Calculated properties

According to r2SCAN+rVV10, the reaction O-SiH2I* + OH → O-SiHI* + H2O (hydrogen abstraction by a radical; following O-H* + SiH2I2 → O-SiH2I* + HI; the grafted Si is bonded to one O of the surface) on SiO2(101) (α-cristobalite, 4.9 single silanols/nm²) (1.63 nm² cell) (remark: not checked against measurements; no other adsorption site was searched) has an energy change on reactant adsorption (adsorbed minus separated) of -0.42 eV.